compound	space group	functional	computed band gap Eg [eV]
tetragonal LuMgTiH7	No. 99	r²SCAN+rVV10	0.00
orthorhombic Na2CuSb	No. 63	HSEsol	1.00